First-principles data

Calculations on a shorted FeCAP made of (111)-oriented Pca21 Hf<sub>0.5</sub>Zr<sub>0.5</sub>O<sub>2</sub> and Ru(0001) electrodes (6 cation planes thick, ordered alloy, hcp Ru strained to fit the film, abrupt single-domain model, polarization counted from cubic fluorite, polarized from bottom to top, with one added H atom in the top electrode, one per 45 Å², neutral cell) with LDA on r²SCAN+rVV10 geometries (remark: not checked against measurements) yield a formation energy of the added H (relative to H2 at 0 K, uncorrected) of -0.25 eV.